compound	symmetry	case	functional	result
TiPtZn	P4/nmm	-	PBEsol+DMFT	largest lasting moment of a d shell in the paramagnet 0.193 μB; largest instantaneous moment of a d shell 1.619 μB; mass enhancement of the quasiparticles 1.191
Ni2PdS4	Cmmm	under an applied pressure of 6 GPa	PBEsol+DMFT	largest lasting moment of a d shell in the paramagnet 0.221 μB; largest instantaneous moment of a d shell 1.105 μB; mass enhancement of the quasiparticles 1.409
ordered ZrTa0.5Nb0.5Ge	Immm	-	PBEsol+DMFT	largest lasting moment of a d shell in the paramagnet 0.000 μB; largest instantaneous moment of a d shell 1.692 μB; mass enhancement of the quasiparticles 1.023
diiron phosphide	I4/mcm	-	PBEsol+DMFT	largest lasting moment of a d shell in the paramagnet 0.975 μB; largest instantaneous moment of a d shell 1.944 μB; mass enhancement of the quasiparticles 2.514
Co2FeSi	Fm-3m	+0.75% biaxial strain in the (001) plane	PBEsol+DMFT	largest lasting moment of a d shell in the paramagnet 2.519 μB; largest instantaneous moment of a d shell 2.724 μB
MnNiO2	Cmmm	under an applied pressure of 8 GPa	PBEsol+DMFT	largest lasting moment of a d shell in the paramagnet 4.774 μB; largest instantaneous moment of a d shell 4.795 μB
SrVO2	R-3m	cell parameters taken from CaVO2	PBEsol+DMFT	largest lasting moment of a d shell in the paramagnet 2.884 μB; largest instantaneous moment of a d shell 2.977 μB
vanadium ditelluride	P-3m1	+1.2% shear deformation between [1-100] and [0001]	PBEsol+DMFT	largest lasting moment of a d shell in the paramagnet 1.215 μB; largest instantaneous moment of a d shell 2.202 μB; mass enhancement of the quasiparticles 2.193
molybdenum diphosphide	Cmc21	under uniaxial strain of -1.5% in the [100] direction	PBEsol+DMFT	largest lasting moment of a d shell in the paramagnet 0.012 μB; largest instantaneous moment of a d shell 1.702 μB; mass enhancement of the quasiparticles 1.081
Mn2FeGe3	Cmmm	-	PBEsol+DMFT	largest lasting moment of a d shell in the paramagnet 1.946 μB; largest instantaneous moment of a d shell 2.595 μB
W2Mo	Cmmm	-	PBEsol+DMFT	largest lasting moment of a d shell in the paramagnet 0.000 μB; largest instantaneous moment of a d shell 1.712 μB; mass enhancement of the quasiparticles 1.035
Sn2TiTe6	C2/m	-	PBEsol+DMFT	largest lasting moment of a d shell in the paramagnet 0.153 μB; largest instantaneous moment of a d shell 1.551 μB; mass enhancement of the quasiparticles 1.042
VSn2S3Se3	R3	-	PBEsol+DMFT	largest lasting moment of a d shell in the paramagnet 0.399 μB; largest instantaneous moment of a d shell 1.834 μB; mass enhancement of the quasiparticles 1.277
Mn6GaSn2Si3	Cmmm	under an applied pressure of 8 GPa	PBEsol+DMFT	largest lasting moment of a d shell in the paramagnet 1.031 μB; largest instantaneous moment of a d shell 2.145 μB; mass enhancement of the quasiparticles 1.968
Pt3Ni2	C2/m	cell parameters taken from Rh3Ni2	PBEsol+DMFT	largest lasting moment of a d shell in the paramagnet 0.263 μB; largest instantaneous moment of a d shell 1.042 μB; mass enhancement of the quasiparticles 1.446
FeIr2Rh	I-4m2	-	PBEsol+DMFT	largest lasting moment of a d shell in the paramagnet 1.901 μB; largest instantaneous moment of a d shell 2.465 μB; mass enhancement of the quasiparticles 2.691
IrPdGe4	P4/mmm	-	PBEsol+DMFT	largest lasting moment of a d shell in the paramagnet 0.014 μB; largest instantaneous moment of a d shell 0.788 μB; mass enhancement of the quasiparticles 1.004
TaRu3	P63/mmc	-	PBEsol+DMFT	largest lasting moment of a d shell in the paramagnet 0.119 μB; largest instantaneous moment of a d shell 1.537 μB; mass enhancement of the quasiparticles 1.164
RhZn2Al6	P-62m	-	PBEsol+DMFT	largest lasting moment of a d shell in the paramagnet 0.029 μB; largest instantaneous moment of a d shell 1.103 μB; mass enhancement of the quasiparticles 1.012
ZrNbCSn	P-3m1	-	PBEsol+DMFT	largest lasting moment of a d shell in the paramagnet 0.090 μB; largest instantaneous moment of a d shell 1.699 μB; mass enhancement of the quasiparticles 1.043
MnGa	Cmcm	+3.6% shear deformation between [100] and [010]	PBEsol+DMFT	largest lasting moment of a d shell in the paramagnet 3.133 μB; largest instantaneous moment of a d shell 3.382 μB
MnFe2Si	Fm-3m	+1.6% biaxial strain in the (110) plane, other dimensions held	PBEsol+DMFT	largest lasting moment of a d shell in the paramagnet 2.727 μB; largest instantaneous moment of a d shell 3.060 μB
CoPdAgIn	Pmmm	+1.5% shear deformation between [001] and [010]	PBEsol+DMFT	largest lasting moment of a d shell in the paramagnet 1.642 μB; largest instantaneous moment of a d shell 1.859 μB; mass enhancement of the quasiparticles 7.551
YMn2Ga2C	P4/mmm	under uniaxial strain of -3% in the [100] direction	PBEsol+DMFT	largest lasting moment of a d shell in the paramagnet 1.476 μB; largest instantaneous moment of a d shell 2.383 μB; mass enhancement of the quasiparticles 2.772